Simulation summary

crystal  space group  system  functional  remark  total magnetic moment per atom [μB per atom]
tetragonal Fe4Co3Pd  I4/mmm  -  r2SCAN  doubtful: it relaxed to a cell whose proportions differ from the given one's by over 8%  2.27
tetragonal Ti4Fe5Ga  P4/mmm  (110) facet, 6.2 Å film  r2SCAN  doubtful  0.53
Sr3IrO6  C2/m  -  PBEsol  -  0.29
tetragonal CoPt  I4_1/amd  (001) facet, 9.4 Å film  r2SCAN  -  1.23
hexagonal Sc2Co3Ga  P6_3/mmc  (10-10) facet, 4.3 Å film  PBEsol  -  0.41
monoclinic Ag2MnCr2S6  C2/m  (010) facet, 15.4 Å film  HSE06  -  0.82
orthorhombic Fe8Co6MnNi  Fmmm  -  PBEsol  -  2.17
tetragonal HoMn2Si2  I4/mmm  (100) facet, 3.8 Å film  PBEsol  -  1.86